[r²SCAN+rVV10] clean AlAs (110), reaction Sb (adatom) + As (top layer) → Sb (top layer) + As (adatom) (an adatom's exchange into the top layer), lateral cell area of 1.36 nm²: q_B(reacting As, TS) = -0.89 e, q_B(reacting Sb, TS) = -0.98 e
[r²SCAN+rVV10] otherwise uncovered (110) surface of GaAs, reaction H* + H* → H2(g) (recombinative desorption) at two bonded surface atoms (Ga-H and As-H), lateral cell area of 1.35 nm²: q_B(reacting As, TS) = -0.55 e, q_B(reacting Ga, TS) = 0.80 e
[r²SCAN+rVV10] clean AlAs (110), reaction Al(CH3)3(g) → Al(CH3)2* + CH3* (dissociative adsorption; Al(CH3)2 goes to the As atom and CH3 to the Al atom) at two bonded surface atoms (bare Al and bare As), lateral cell area of 1.36 nm²: q_B(reacting As, TS) = -2.16 e, q_B(reacting C, TS) = -0.77 e
[r²SCAN+rVV10] clean InAs (110), reaction Al(CH3)3(g) → Al(CH3)2* + CH3* (dissociative adsorption; Al(CH3)2 goes to the As atom and CH3 to the In atom) at two bonded surface atoms (bare In and bare As), lateral cell area of 1.57 nm²: q_B(reacting As, TS) = -1.27 e, q_B(reacting In, TS) = 0.92 e, q_B(reacting Al, TS) = 2.29 e, q_B(reacting C, TS) = -0.45 e